hexagonal Mo₂GeC in P6₃/mmc was studied in r²SCAN, where its E_form equals -0.06 eV/atom. Within r2SCAN+U, monoclinic cobalt pyrovanadate in P2₁/c is found to have an E_form of -2.01 eV/atom. HgSCl in C2/m was studied in r2SCAN+rVV10, where its E_form equals -0.44 eV/atom. Ni6Cu2N in Fm-3m was studied in r²SCAN, where its E_form equals 0.01 eV/atom. Within HSE, trigonal LiCa₇V₄O₁₂ in P3m1 is found to have an E_form of -2.75 eV/atom. hexagonal Ni₃In₂Sb in P6/mmm was studied in r²SCAN, where its E_form equals -0.17 eV/atom. C15 CeOs₂ was studied in r²SCAN, where its E_form equals -0.23 eV/atom. monoclinic Ag₃PbZn₄In(AsO₄)₆ in C2 was studied in r²SCAN, where its E_form equals -1.32 eV/atom. Within HSE, MgHgO2 in R-3m is found to have an E_form of -1.52 eV/atom. Hf7Rh2B11 in Cmcm was studied in r²SCAN, where its E_form equals -1.02 eV/atom. triclinic Cs₄Li₄Cu₂Ga₂Se₅S₃ in P1 was studied in r²SCAN, where its E_form equals -1.20 eV/atom. Within r2SCAN+rVV10, tetragonal GdCuHg₂₂Cd₈S₃₂ in P4̄2m is found to have an E_form of -0.41 eV/atom. Within r2SCAN+rVV10, tetragonal CaCuF₄ in I4/mcm is found to have an E_form of -3.09 eV/atom. Within r²SCAN, tetragonal TiNb₄S₄ in I4/m is found to have an E_form of -1.09 eV/atom. Within r²SCAN, TaAg6Al2 in P4/nmm is found to have an E_form of -0.06 eV/atom. Within r2SCAN+rVV10, tetragonal MgHg₂ZnS₄ in I4̄2m is found to have an E_form of -0.74 eV/atom. Within r2SCAN+rVV10, monoclinic Na₂Sn₃ON₂ in Cm is found to have an E_form of -0.44 eV/atom. Within r²SCAN, monoclinic Co₇Al₂₂O₄₀ in C2 is found to have an E_form of -2.86 eV/atom. hexagonal YPt₃Be₂ in P6/mmm was studied in r²SCAN, where its E_form equals -1.05 eV/atom. Within r²SCAN, tetragonal Cu₃Ag in P4/nmm is found to have an E_form of 0.06 eV/atom. tetragonal NaLi₃O₂ in P4/nmm was studied in r²SCAN, where its E_form equals -1.82 eV/atom. Within r²SCAN, hexagonal W₃PtC₂ in P6̄m2 is found to have an E_form of -0.15 eV/atom. Within r²SCAN, BiCuMo3O12 in P21/c is found to have an E_form of -1.72 eV/atom. orthorhombic Ag₂BiCuAl₄O₁₂ in Immm was studied in r²SCAN, where its E_form equals -1.91 eV/atom.